DFT results

[r2SCAN+rVV10 on r2SCAN geometries] Si(100)-(2×1), with one F on each dimer atom, one impact of a neutral 50 eV Ar atom, incident along the normal, on a line that passes 1.31 Å from Si 2.5 Å below the top and 0.63 Å from Si 3.9 Å below the top, slab at 0 K, at the moment of the greatest force on the projectile (remark: not checked against measurements; one trajectory, not a mean): potential energy (relative to the slab at rest and the projectile far away) = 23.28 eV
[r2SCAN+rVV10 on rescaled rev-vdW-DF2 geometries] Rh(110) slab with a single W-for-Rh substitution at 4.0 Å depth (remark: the same calculation in rev-vdW-DF2 missed its lab check on pure metals): substitution energy (W taken from solid W, Rh returned to solid Rh) = -1.19 eV, segregation energy (from the like site 5.2 Å deep, negative if this site is favored) = -0.11 eV
[RPBE ΔSCF on r2SCAN+rVV10 geometries] Mo(110), with half a layer of O in threefold hollows (2×1), surface Mo atom (bonded to 2 O and 10 Mo, and to O of the adsorbate; 1.1 Å below the adsorbate-free surface's top heavy atom) beside intact adsorbed Hf(OMe)4, coverage 0.89 per nm² (remark: its lab check passed, but had no case like this): core-level Mo 3d5/2 binding energy (from the Fermi level, calibrated to one measured line) = 228.28 eV, core-level Mo 3d5/2 binding-energy shift (relative to the substrate's own line) = 0.38 eV
[hybrid DFT (HSE06)] interstitial C near the SiO₂/4H-SiC interfaces on both polar faces, 6.1 Å into the 4H-SiC from interface 2, the C face, (000-1), of 4H-SiC against SiO2, bonded to 1 C + 2 Si at charge +2, bonded to 4 Si at charge -2 (remark: one site in one model; this method missed its lab check; includes rebonding): vertical level above valence band of 4H-SiC (charge +1 to 0) = 2.11 eV, relaxation energy after the vertical transition (charge +1 to 0) = 0.59 eV, vertical level above valence band of 4H-SiC (charge 0 to +1) = 1.06 eV, relaxation energy after the vertical transition (charge 0 to +1) = 0.47 eV, mass-weighted displacement ΔQ between the charge states (+1/0) = 5.7 amu^½ Å
[transition-state theory with Eckart tunneling on PBE0-D3(BJ)//ωB97X-D3(BJ)] vapor-phase conversion of WO₂Cl₂ and Si₂H₆ into WH(O)₂Cl and SiH₃SiH₂Cl by exchange of ligands (remark: not checked against measurements): log10 of the rate constant in cm³ molecule⁻¹ s⁻¹ (100 °C, high-pressure limit) = -27.9, log10 of the rate constant in cm³ molecule⁻¹ s⁻¹ (200 °C, high-pressure limit) = -25.1, log10 of the rate constant in cm³ molecule⁻¹ s⁻¹ (300 °C, high-pressure limit) = -23.2, log10 of the rate constant in cm³ molecule⁻¹ s⁻¹ (400 °C, high-pressure limit) = -21.9
[r2SCAN ΔSCF on r2SCAN+rVV10 geometries] amorphous InGaZnO₄ surface at a coverage of 6.9 OH per nm², C atom (in a molecule with no bond to the surface; bonded to 3 H and C; one of 2 alike) of intact adsorbed Ru(EtCp)2, coverage 0.86 per nm² (remark: its lab check passed, but had no case like this; one small patch, and a learned potential made the glass; the surface is metastable, as it has a lower form): core-level C 1s binding energy (from the vacuum level of the adsorbate-free surface, calibrated to one measured line) = 289.57 eV
[HSE06-D3(BJ)//r2SCAN+rVV10] fluorinated (101̄0)-oriented wurtzite ZnO, fluorine areal density 11.9×10¹⁴ cm⁻², reaction Zn* + 2 F* + 2 HCl(g) → Zn vacancy + ZnCl2(g) + 2 HF(g) at a top Zn atom (originally bonded to 4 F and 1 O), 1.34 nm² cell (remark: r2SCAN+rVV10 missed its lab check on which materials etch; the surface is metastable, as it has a lower form): overall reaction energy per atom removed = 1.14 eV
[HSE06 ΔSCF on r2SCAN+rVV10 geometries] bare GaN(10-10), C atom (bonded to 2 O and C, and to N of the surface) of intact adsorbed acetic acid, coverage 1.01 per nm² (remark: not checked against measurements; at best metastable, as a reacted form is lower): core-level C 1s binding-energy shift (relative to C bonded to 2 O and C in gaseous AcOH) = -2.77 eV